Computed values

formula & symmetry & system & functional & remark & result \\
\hline
Mg2S3SeZn2 & Pmm2 & - & PBEsol & - & average volume per atom 21.6 Å3/atom \\
ScZrRuCo & F-43m & - & PET-OMat-S (machine-learned potential) & - & bulk modulus B 144 GPa \\
CoNb8 & I4/mmm & - & PBEsol & without LO-TO splitting & highest Γ-point phonon frequency 230 1/cm \\
AgAuCu2F12 & C2 & - & LDA & doubtful: it includes the strain energy of another functional's geometry & alloy formation enthalpy from the P312 parent compounds AgCuF6 and AuCuF6 -8.110 meV/atom \\
Co2AgAl4 & R-3m & neutral Ag vacancy, 28-atom cell, from the pure elements & PBEsol & - & defect formation energy 0.79 eV \\
Mo2SeTe3 & Cm & sheet, 3 layers & HSE06 & - & calculated minimum direct band gap 1.024 eV; hole eff. mass (directional harmonic avg.) 0.616 m_e \\
AgBa2O6Sb (100) surface & I4/m & 5.6 Å thick film & r²SCAN+D4 & - & EA 5.21 eV \\
IrNbTiV & F-43m & - & MACE-MPA-0 (machine-learned potential) & - & frequency of the lowest Γ-point optical mode (negative values denote imaginary frequencies) 150.5 1/cm \\
Al2AsIn3P4 & Imm2 & - & HSE06 & - & calculated minimum direct band gap 1.942 eV \\
C3HfZr2 & - & (10-10)-oriented slab, film thickness ~11 Å, {211}-oriented with respect to the parent cubic axes & PBEsol & - & N(E) within ~0.2 eV of E_F 0.444 states/eV per atom \\
CoAsP & P21/c & - & TPSS & - & median photon energy hν for optical transitions 2.808 eV \\
BiCaCoLa2 & P2/m & Ce at the La position, 1-in-12 replacement & HSE12s & - & N(E) within ~0.4 eV of E_F 0.501 states/eV per atom \\
TaNi & P4/nmm & - & PBEsol & - & bulk modulus B 230 GPa \\
TiVMo2N4 & P3m1 & (11-20) surface, 4.2 Å film & HSEsol+SOC & - & N(E) within ~0.2 eV of E_F 0.236 states/eV per atom \\
CdMgSTe (11-20) surface & R3m & 10.8 Å thick film & r2SCAN & - & surface energy σ 0.31 J/m² \\
Ge7Se7SnTe & Pmm2 & neutral Se self-interstitial, relative to the pure elements, supercell of 32 atoms & HSE06 & doubtful: it includes the strain energy of another functional's geometry & defect formation energy 1.80 eV \\
Ag2GeMgS4 (100) surface & I-4 & 11.3 Å thick film & HSE06 & - & EA 4.43 eV \\
rosiaite-type manganese(II) antimonate (11-20) surface & - & 7.8 Å thick film & HSE12s & - & net spin moment 0.56 μB/atom \\
Zn2Al7 & P-31m & Ni substituting for Zn, 1 in 6 & MACE-MPA-0 (machine-learned potential) & - & substitutional energy -0.71 eV \\
AlInN4Sc2 & Cmmm & Hf at the Sc position, 1-in-8 replacement & r2SCAN & - & calculated largest eigenvalue gap in the neighborhood of the Fermi level 1.303 eV; calculated energy gap between occupied and unoccupied states 0.000 eV \\
LiRbTe2Zn & I-4m2 & - & HSE06 & doubtful & hole eff. mass (directional harmonic avg.) 0.504 m_e \\
ScAg2CoF7 & Imma & Cl substituting for F (next to 1 Sc), 1 in 28 & HSE06 & not the ground state & calculated largest eigenvalue gap in the neighborhood of the Fermi level 3.188 eV; cell spin magnetic moment 12 μB; highest spin moment of any atom 2.729 μB \\
MgHg2Zn2Te5 & R3m & Ga substituting for Hg (site 1 of 2), 1 in 8 & LDA & - & calculated energy gap between occupied and unoccupied states 0.000 eV \\
As5Ba2P & Cm & - & r2SCAN & - & polycrystalline transverse sound velocity 2.091 km s⁻¹; Debye temperature from elastic constants 228.6 K \\
HgSnSe & P3m1 & (11-20) surface, 8.3 Å film & LDA & - & EA 3.75 eV \\
MoTa4 & R-3m & - & EAM (force field) & - & arithmetic mean of the Voigt and Reuss shear moduli 77.66 GPa; VRH Young's modulus 206.6 GPa; elastic constant C11 314.7 GPa; elastic constant C12 153.7 GPa; elastic constant C13 140.0 GPa; elastic constant C33 330.7 GPa \\
antiferrodistortive strontium titanium trioxide & - & Ca at the Ti position, 1-in-8 replacement & PBEsol & doubtful: the moment doesn't fit the electron count, so bands are partly filled on this k-mesh & cell spin magnetic moment 0.949 μB; highest spin moment of any atom 0.102 μB \\
Ni3Pd & R-3m & - & HSE06 & - & N(E) within ~0.2 eV of E_F 0.342 states/eV per atom; electron spin polarization in an energy window around E_F -28.79 % \\
AgLaOSe & P4/nmm & - & PBEsol & - & bulk modulus B 78 GPa \\
BaTiAs2O8 & P-3 & neutral Ti-on-As antisite, 36-atom cell, from the pure elements & OFR2 & doubtful: it includes the strain energy of another functional's geometry & defect formation energy -3.31 eV \\
HfS8Ti2Zr & P2/m & - & BEEF-vdW & - & enthalpy of formation -1.48 eV per atom \\
BiGa4In & - & (11-20)-oriented slab, thickness ≈ 7 Å, Zn substituted for the outermost Ga & PBEsol & - & N(E) within ~0.2 eV of E_F 0.515 states/eV per atom \\